Within r²SCAN, monoclinic Ca12Au5N2 (C2/m) is found to have a formation energy from the elements of -0.71 eV per atom.